DFT results

Crystal & Space group & Method & Mean atomic volume [Å³ per atom] \\
\hline
Nb$_{6}$As$_{5}$P & No. 189 & MACE-MPA-0 (machine-learned potential) & 17 \\